Q: What does HSE06 give for YScCu2O2Se2 (P4mm)?
A: The calculated minimum vertical band gap is 2.320 eV.